DFT results

PET-OMat-S (machine-learned potential) gives InGa3O6 (Cm) (-2% biaxial strain in the (010) plane) an energy relative to the unstrained cell of 8.531 meV/atom and a mean in-plane stress, positive in tension of -5.790 GPa.

DFT (PBEsol) predicts that Se5 Ta1 V1 (No. 107) (at 1.5 GPa) has a change in volume of -3.220 %.